Calculated properties

InS₂Sc (R3̄m) was studied in DFT (PBEsol) (remark: doubtful: the gap is so narrow that the bands may be inverted), where its direction-averaged hole mass mh (harmonic mean) equals 0.250 mₑ.